Q: What does r²SCAN give for Cs₃RhF₆ [Fm3̄m, No. 225]?
A: The bulk modulus is 36 GPa.